{"formula": "a-TaAlOx (Ta:Al = 94:6)", "xc": "r2SCAN+rVV10", "remark": "a learned potential made the glass", "volumetric mass density [g cm⁻³]": 7.320, "tensile modulus [GPa]": 93.5, "cation coordination number (mean)": 5.53, "mean bond length ⟨d⟩ [Å]": 1.949, "E_form [eV per atom]": -3.03}